With transition-state theory on r2SCAN+rVV10, we obtain for the reaction Ru(chd)(CO)3 → Ru(chd)(CO)2* + CO (Ru(chd)(CO)3 = tricarbonyl(1,3-cyclohexadiene)ruthenium) at a full inhibitor layer of acetylacetone (enol) (bound by Hacac + NH2* → C5H7O2* + NH3; 3.4 per nm²) on amorphous Si3N4 with 4.3 NH2 and 4.3 NH per nm² (1.16 nm² cell, gas at 10 Pa) (remark: not checked against measurements; from a constrained structure, not a true saddle; its edge-sharing tetrahedra may be unusually reactive; one patch of a glass that a learned potential made; the final products' energy is unknown; the slab has a lower form; with estimated vibrations) a log10 of the site-normalized net reaction rate in s⁻¹ at 150 °C, with competing channels neglected of -61.1, a log10 of the site-normalized net reaction rate in s⁻¹ at 250 °C, with competing channels neglected of -49.6 and a log10 of the site-normalized net reaction rate in s⁻¹ at 350 °C, with competing channels neglected of -41.7.
With transition-state theory on rev-vdW-DF2//r2SCAN+rVV10, we obtain for triethylaluminium adsorbed on a full inhibitor layer of aniline (bound by aniline → C6H6N* + ½ H2; 2.0 per nm²), less one molecule per cell, on pristine W(110) (cell footprint 1.48 nm²) (remark: not checked against measurements; with estimated vibrations) an Arrhenius E_a for molecular desorption at 250 °C of 2.20 eV, a common logarithm of k_des in s⁻¹ for the molecularly adsorbed species leaving intact at 150 °C of -5.8, a common logarithm of k_des in s⁻¹ for the molecularly adsorbed species leaving intact at 250 °C of -0.8 and a common logarithm of k_des in s⁻¹ for the molecularly adsorbed species leaving intact at 350 °C of 2.6.
Calculations on La5 P1 Pb3 in P6_3/mcm, No. 193 (r2SCAN-relaxed structure) with LAK (remark: its Fermi surface is small, so slight doping could change this greatly) yield a ballistic conductance per unit area across the (0001) plane of 0.0307 ×10¹⁵ S/m², a ballistic conductance per unit area across the (10-10) plane of 0.0282 ×10¹⁵ S/m², a ballistic conductance per unit area across the (11-20) plane of 0.0285 ×10¹⁵ S/m² and a ballistic conductance per unit area across the (10-11) plane of 0.0305 ×10¹⁵ S/m².
With DFT (LDA), we obtain for ZrO2 in the polar orthorhombic Pca2_1 phase ((111) epitaxial film, in-plane biaxial strain -3%) (remark: not checked against measurements) a lattice constant a of 5.145 angstrom, a b lattice parameter of 4.966 angstrom and a cell length c of 4.983 angstrom.
Calculations on gaseous RhOCl (name: chlorooxorhodium) with binary-encounter-Bethe (BEB) theory on Hartree-Fock orbitals with an ωB97M-V threshold (remark: not checked against measurements; its ionization threshold is unsure; Hartree-Fock's electronic state may differ from DFT's) yield a Maxwellian electron-impact ionization rate coefficient at T_e = 2 eV of 2.1e-16 m³/s, a Maxwellian electron-impact ionization rate coefficient at T_e = 3 eV of 1.8e-15 m³/s, a Maxwellian electron-impact ionization rate coefficient at T_e = 5 eV of 1.2e-14 m³/s and a Maxwellian electron-impact ionization rate coefficient at T_e = 10 eV of 6.2e-14 m³/s.
Calculations on an In atom (bonded to 4 O at 2.07 to 2.25 Å; 2.3 Å from the defect's centre; 5.9 Å into the amorphous InGaZnO4 from the interface) at an O vacancy (charge +2; 6.4 Å into the amorphous InGaZnO4 from the interface) in a stack of amorphous InGaZnO4 with an amorphous Al2O3 overlayer with r2SCAN ΔSCF on HSE06 geometries (remark: atoms' shifts narrowly missed their lab check; one small model of the interface; includes a wider rearrangement of the stack; atoms move off their sites; the defect has rebonded away from its first site) yield a ΔBE (In 3d, same atom, with defect minus without) of 0.87 eV.
Calculations on a freestanding 0.63-nm-thick (001)-oriented thin film of iridium monosilicide in Pnma, No. 62 (8 atomic layers, Si termination top and bottom, bulk-truncated d_12(Si–Ir) = 0.89 Å) with RPBE on rescaled r2SCAN geometries (remark: this method missed its lab check on elements' work functions) yield an electron work function of 4.81 eV.
Calculations on 2H-WSe2 (P63/mmc) substitutionally doped with arsenic to 3.2×10²⁰ cm⁻³ (1% of the selenium sites) (layered bulk crystal, periodic neutral dopants, pristine r2SCAN+rVV10 cell, no SOC) with TASK on r2SCAN+rVV10 geometries (remark: not checked against measurements) yield a v_doped/v_undoped (band velocity at the Fermi surface, supercell folding corrected) of 0.96, an unfolded-band spectral weight at k_F of 81 %, a fraction of the band's weight on arsenic at the Fermi surface of 3.2 % and a host band weight on the substitution site before doping (at the Fermi surface) of 0.3 %.
Calculations on an O atom (neighbours Zn at 2.01 Å (which has 4 O), In at 2.14 Å (5 O), In at 2.21 Å (6 O), In at 2.23 Å (5 O)) in amorphous In-Ga-Zn oxide (In:Ga:Zn = 3:1:2) (defect-free, quenched sample 4, 1 eV broadening, energy scale calibrated to ZnO's measured peak) with r2SCAN with a full core hole (remark: such values missed their lab check; a learned potential made the glass) yield a rising-edge energy at 0.25 Mb in the O K-edge absorption spectrum of 531.42 eV, a normalized first moment of the O K-edge XAS spectrum over 528–548 eV of 538.18 eV, a photon energy of the 1st of 3 absorption maxima at the oxygen K edge of 532.7 eV, an energy position of oxygen K-edge XANES peak 2 of 3 of 537.3 eV and an energy of the 3rd of 3 absorption maxima at the oxygen K edge of 540.1 eV.
Calculations on a perfect crystal of fcc Ir (pulled normal to (113) at 0 K with the lateral lattice held and no shear, in its smallest cell, which allows no slip) with DFT-PBEsol (remark: not checked against measurements) yield a theoretical tensile strength from the maximum of the normal stress–strain curve of 53.7 GPa.
Calculations on C substituting for Al in α-aluminum(III) oxide (charge +3, spin 1, about C1 symmetry, nucleus: Al with 6 O at 1.83 to 1.99 Å, 1.88 Å from the atom with the most spin) with DFT-HSE06 yield a ²⁷Al C_Q of -2.23 MHz, an EFG asymmetry parameter η of 0.76, a local spin population from Voronoi analysis of -0.009 electrons, a s-orbital spin population in the atom's PAW sphere of -0.003 electrons, a p-projected spin magnetization within the atom's PAW sphere of -0.005 electrons and an atomic d spin population ρ_d (PAW sphere) of -0.002 electrons.
With HSE06 + Boltzmann transport with a constant mean free path, we obtain for Sn3 Zr5 in P6_3/mcm, No. 193 (r2SCAN-relaxed structure) (remark: the same calculation in r2SCAN missed its lab check; a component's sign depends on the scattering that is assumed) a weak-field ordinary Hall coefficient at 295 K with the magnetic field along the a axis of 1.31 ×10⁻¹⁰ m³/C, a low-field ordinary Hall coefficient R_H at 295 K for B ∥ c of 16.4 ×10⁻¹⁰ m³/C and a direction-averaged initial slope dρ_H/dB of the ordinary Hall resistivity at 295 K (negative if electron-like) of 6.35 ×10⁻¹⁰ m³/C.
Calculations on a primary knock-on carbon atom in carborundum in P6_3mc, No. 186 (4H stacking, struck atom on one of the non-equivalent sites with 4 Si first neighbours, 0 K cell of 192 atoms, knock-on direction [-0.03 -0.97 1 0.8], tilted 57° from the vector to a bonded neighbour, Si atom 4.1 Å ahead along the recoil line and 1.6 Å off it, individual trajectory with 22.6 eV initial kinetic energy) with DFT-r2SCAN (remark: not checked against measurements) yield a stored energy E_stored of the displacement damage after structural relaxation of 11.73 eV.
Calculations on an extra In atom in amorphous SiO2 of ordinary density, built by bond switching (mean over cells' lowest sites) with r2SCAN+rVV10 on r2SCAN geometries (remark: not checked against measurements; the glass is a bond-switching model) yield a (+/0) charge transition level above the VBM of 4.90 eV.
With RPBE, we obtain for a C DB (C3≡C•, central C on a top-layer Si site) near the SiO2/4H-SiC interface (polar faces, model 4) (0.9 Å into the 4H-SiC from interface 1, the Si face, (0001), of 4H-SiC against SiO2, total charge 0, reaction: C-H → bare C + H in a nearby bond) (remark: one path at one site in one model; the products have a lower arrangement; the same calculation in HSE06 missed its lab check) an E_TS − E_FS of 1.00 eV and an energy of the final state relative to the initial state of 3.37 eV.
Calculations on an O atom (neighbours Ga at 1.86 Å (which has 4 O), In at 2.09 Å (6 O), In at 2.15 Å (6 O); 3.41 Å from the defect) at an O vacancy (charge +2; the missing O was bonded to 3 In and 1 Ga; nearest metals In at 2.4 Å, In at 2.4 Å, In at 2.7 Å, Ga at 3.0 Å and Ga at 3.5 Å) in amorphous In-Ga mixed oxide with a molar In-to-Ga ratio of 3:1 with r2SCAN with a full core hole (remark: such values missed their lab check; a learned potential made the glass; includes a lasting rearrangement of the glass) yield an O K-edge onset energy relative to that of the same atom in the defect-free cell of -0.35 eV and an O K-edge absorption centroid shift relative to the same atom without the defect of 0.24 eV.